Computed values

Calculations on an ultrathin sheet of CoSeBr (C2/m) (thickness of 3 layers) with LDA yield an E<sub>vac</sub> − E<sub>CBM</sub> of 4.83 eV. With PBEsol, we obtain for a neutral Se vacancy (site 1 of 2) in InBiSe<sub>2</sub> (R3m) (28-atom cell, μ<sub>i</sub> = μ<sub>i</sub>(pure element)) (remark: doubtful) a defect formation enthalpy ΔH<sub>f</sub> of 1.92 eV. With r²SCAN, we obtain for Te-site Cl in Zr<sub>6</sub>RuTe<sub>2</sub> (P31m) (1 out of 6) a cell length a of 7.848 Å, a lattice constant c of 3.610 Å, an average nearest-neighbor distance at the 9-coordinate dopant site of 2.983 Å and a volume change per atom of -1.325 %. With SevenNet-l3i5 (machine-learned potential), we obtain for F-site S (site 2 of 3) in Ba<sub>2</sub>F<sub>5</sub> (Ibam) (1 out of 20) a substitutional energy of -2.70 eV. Calculations on CsKNa<sub>2</sub>Te<sub>2</sub> (P-3m1) with PBEsol yield a calculated minimum direct energy gap of 1.916 eV. With vdW-DF3-opt2, we obtain for a neutral N vacancy (next to 2 Hf and 4 Ti) in HfTi<sub>3</sub>C<sub>2</sub>N<sub>2</sub> (P4/mmm) (32 atoms per supercell) a near-Fermi-level density of states (DOS, window half-width ≈ 0.4 eV) of 0.312 states/eV per atom. With PBEsol, we obtain for a neutral Nb-on-Mn antisite (site 1 of 2) in Nb4Mn3Fe (Pmmm) (32-atom cell) an average outward breathing displacement of the defect's nearest neighbours of 0.043 Å and a maximum change in position of a host atom of 0.046 Å. Calculations on a neutral Na vacancy (site 1 of 2) in Na<sub>2</sub>CdSnO<sub>4</sub> (P2/m) (32 atoms per supercell) with BLYP+D3(BJ) yield a total spin moment per cell of 1 Bohr magnetons and a maximum site-projected spin moment of 0.117 Bohr magnetons. With BEEF-vdW, we obtain for Fe-site Cr (next to 8 Fe) in Fe<sub>3</sub>Al (Fm-3m) (1 out of 24) (remark: doubtful) a near-Fermi-level density of states (DOS, window half-width ≈ 0.4 eV) of 1.034 states/eV per atom, a spin polarisation of the electronic states near the Fermi level of -40.95 %, a total spin moment per cell of 44.23 Bohr magnetons and a maximum site-projected spin moment of 2.451 Bohr magnetons. Calculations on Nb5Fe (Cmmm) with MACE-MPA-0 (machine-learned potential) yield a minimum optical phonon frequency ω<sub>min</sub> at the Γ point (imaginary modes negative) of 119.8 cm⁻¹. Calculations on Zn-site Al in SrIrZn<sub>2</sub> (P6<sub>3</sub>/mmc) (1 out of 16) with r2SCAN+SOC (remark: doubtful: it includes the strain energy of another functional's geometry) yield a substitutional energy of -0.77 eV. Calculations on Fe<sub>3</sub>Pd<sub>5</sub> (Cmmm) with PBEsol yield a cell length a of 7.530 Å, a lattice parameter b of 7.643 Å, a lattice constant c of 3.778 Å, a density of 10.69 g/cc, an average nearest-neighbor distance ⟨d<sub>NN</sub>⟩ of 2.633 Å and a mean interatomic distance between palladium and its 12 nearest neighbouring atoms of 2.684 Å. With r²SCAN, we obtain for Ag<sub>3</sub>AuSn<sub>2</sub>Ti<sub>2</sub>Te<sub>8</sub> (C2) a density of 5.840 g/cc, an average nearest-neighbor distance ⟨d<sub>NN</sub>⟩ of 2.705 Å, a cell length a of 9.777 Å, a lattice parameter b of 12.30 Å, a lattice constant c of 8.861 Å and a β angle of the conventional unit cell of 90.12 degrees. With PBEsol, we obtain for a (11-20) slab of Ta<sub>3</sub>W<sub>3</sub>Mo (R3m) (4.5 Å slab) a surface energy per unit area of 3.09 J/m2. With AM05, we obtain for gamma-TiAl a near-Fermi-level density of states (DOS, window half-width ≈ 0.4 eV) of 0.903 states/eV per atom. With SG4, we obtain for a (0001) slab of Sr<sub>3</sub>IrN<sub>3</sub> (P6<sub>3</sub>/m) (13.1 Å slab) a calculated band-gap energy of 0.00 eV. Calculations on a (10-10) slab of Ti<sub>2</sub>Cu<sub>3</sub>Al (P6<sub>3</sub>/mmc) (8.5 Å slab) with r²SCAN yield a workfunction of 3.97 eV. With PET-OMAD-S (machine-learned potential), we obtain for a (11-20) slab of CdGaSbSe (R3m) (10.8 Å slab) a surface energy per unit area of 0.40 J/m2. Calculations on a substitutional I atom in Te (Pm-3m) (1 out of 64) with LDA (remark: doubtful: it includes the strain energy of another functional's geometry) yield a substitutional energy of -0.32 eV. Calculations on the (100) surface of LaAuZn2Ge (I4mm) (8.5 Å film) with PBEsol yield a surface energy per unit area of 1.23 J/m2. With PBEsol, we obtain for P-site Si (site 2 of 2) in LiTiP<sub>2</sub>O<sub>7</sub> (P2<sub>1</sub>) (1 out of 8) (remark: doubtful: the cell isn't fully relaxed) a calculated widest DOS gap near the Fermi level E<sub>F</sub> of 3.393 eV and a calculated HOMO-LUMO gap of 0.000 eV. Calculations on the (110) surface of CaMgLaAg (P4mm) (8.0 Å film) with PBEsol yield a calculated band-gap energy of 0.00 eV. With MACE-MPA-0 (machine-learned potential), we obtain for a (001) slab of LiBiF<sub>4</sub> (I4<sub>1</sub>/a) (8.4 Å slab) a surface energy per unit area of 0.48 J/m2. With PET-OMat-S (machine-learned potential), we obtain for Ba<sub>2</sub>PtSi (Amm2) a ΔH<sub>f</sub> of -0.65 eV atom⁻¹.